Calculated properties

Calculations on monoclinic CuZn(OH)₃Cl (P2₁/m) with hybrid DFT (HSE06) yield a calculated smallest direct band-gap energy Eg,dir of 4.08 eV.